Compound	Space group	System	Theory	Remark	Isotropic ⁸⁹Y hyperfine coupling a [MHz]	Axial ⁸⁹Y hyperfine coupling b (A∥ = a + 2b) [MHz]
cubic Y2O3	Ia-3	N on O's site next to interstitial H, charge -1, spin 1/2, about C1 symmetry, nucleus: Y with 5 O at 2.24 to 2.39 Å, 1 N at 2.43 Å and 1 H at 2.53 Å, with the most spin	PBEsol on HSE06 geometries	hardly checked against measurements for such a metal; this charge is never the stable one; the orbital term is left out, and may be large; the isotropic part lacks core polarization	-29.8	-3.23